Computed values

| formula | space group | system | theory | remark | result |
|---|---|---|---|---|---|
| orthorhombic Mo3W2Ta3 | Imm2, #44 | - | r2SCAN | - | lattice parameter along the a axis 3.202 Å; unit-cell edge length b 4.567 Å; unit cell dimension c 18.09 Å; density 15.04 g/cm^3; mean nearest-neighbour (NN) spacing 2.733 Å; minimum distance from W to its nearest neighbors 2.691 Å |
| orthorhombic dicobalt nitride (Co2N) | Pbcn, #60 | - | PBEsol | - | near-Fermi-level density of states (DOS, window half-width ≈ 0.4 eV) 0.992 states/eV per atom; G_Hill 91.70 GPa; polycrystalline Young's modulus (Hill) 249.4 GPa; ν (Hill average) 0.360; polycrystalline longitudinal sound velocity 7.090 km s⁻¹; speed of sound (shear waves, polycrystal) 3.316 km s⁻¹ |
| monoclinic Ti2In2O7 | C2/m, #12 | - | HSE06+BSE | - | lowest direct exciton binding energy 0.894 eV; spectral position of the lowest-energy bright exciton 3.991 eV; refractive index n at 589 nm with electron-hole interaction 2.118 |
| Mo2RhNi | Pmmn | - | PBEsol | - | near-Fermi-level density of states (DOS, window half-width ≈ 0.2 eV) 0.667 states/eV per atom; G_Hill 128.1 GPa; polycrystalline Young's modulus (Hill) 333.5 GPa; ν (Hill average) 0.302; polycrystalline longitudinal sound velocity 6.443 km s⁻¹; speed of sound (shear waves, polycrystal) 3.434 km s⁻¹ |
| orthorhombic Ga2NP | Pmn2_1, #31 | - | r2SCAN | - | ΔHf -0.36 eV/atom |
| tetragonal GaInNi6N | P4/nmm, #129 | - | PET-OMat-S (machine-learned potential) | - | speed of sound (shear waves, polycrystal) 2.463 km s⁻¹; θD^el 365.2 K |
| rhombohedral Pt2VS6 | R-3, #148 | ferromagnetic (0001) sheets with alternating magnetization | HSE06 | doubtful: the run may have ended in a false, metastable or unconverged electronic or spin state | net magnetization 0.00 μ_B/atom |
| CrAu3 | Pm-3m | - | HSE06 | - | net magnetization 1.19 μ_B/atom |